DFT results

trigonal AgSn2Te3 (P-3m1), (0001) slab
functional: r2SCAN+rVV10
work function Φ: 4.86 eV

monoclinic La5Te7 (C2/m), (101) slab
functional: r2SCAN+rVV10
work function Φ: 4.04 eV